Crystal	System	Theory	Remark	E_final − [E(isolated neutral passivated site) + E(H₂O, gas)] [eV]
Si dangling bond with one Ge, one O and one Si neighbour near the interface of HfO₂/SiO₂ on (001)-oriented Si₀.₅Ge₀.₅ strained to Si	0.4 Å into the Si0.5Ge0.5 from interface 4, the lower (001) face of Si0.5Ge0.5 against SiO2, total charge 0, reaction: Si-H + H2O → Si-OH + H2	HISS	one path at one site in one model; the products have a lower arrangement; not checked against measurements	-0.27
near-interface Si dangling bond with three Si back-bonds at HfO₂/Si(001)	0.7 Å into the Si from interface 2, the lower (001) face of Si against HfO2, total charge 0, reaction: Si-H + H2O → Si-OH + H2	DFT-r2SCAN	one path at one site in one model; an end point may not be fully relaxed; the path dips below its end; not checked against measurements	-1.50
•As(Ga2As) dangling bond near the Al₂O₃/GaAs(001) interface with As termination	1.6 Å into the GaAs from interface 2, the lower As-terminated (001) face of GaAs against Al2O3, total charge 0, reaction: As-H + H2O → As-OH + H2	r²SCAN+rVV10	one path at one site in one model; an end point may not be fully relaxed; not checked against measurements	-0.37